r²SCAN with half a core hole gives an O atom (neighbours Ga at 1.87 Å (which has 5 O), Zn at 1.96 Å (4 O), In at 2.10 Å (5 O)) in low-density a-InGaZnO₄ (ρ = 5.24 g/cm³) (quenched sample no. 4, free of defects, convolved with a 1 eV broadening function, energies calibrated on the observed peak of ZnO) (remark: such values missed their lab check; a learned potential made the glass) a rising-edge energy at 0.25 Mb in the O K-edge absorption spectrum of 531.64 eV, an O K-edge absorption centroid position in the 528–548 eV window of 538.89 eV, a 1st peak energy in O K-XANES (of 3 peaks) of 535.5 eV, an energy of the 2nd of 3 peaks in the O K-edge XANES of 538.8 eV and an E_peak (O K-edge absorption, peak 3 of 3) of 542.6 eV.
HSE06-D3(BJ)//r²SCAN+rVV10 predicts that the reaction O-[C4H12NSi]* + Ru(acac)3 → O-Ru(acac)2* + [C4H12NSi]acac (Ru(acac)3 = tris(acetylacetonato)ruthenium) at a full inhibitor layer of bis(dimethylamino)dimethylsilane (bound by SiMe2(NMe2)2 + H* → SiC4H12N* + C2H7N; 2.1 per nm²) on a-SiO₂ (4.1 OH/nm²) (1.45 nm² surface unit cell) (remark: not checked against measurements; a higher saddle may lie on the way; crowded by its periodic images; one patch of a glass that a learned potential made; the slab has a lower form) has a ΔE‡ (from the adsorbed state) of 3.84 eV.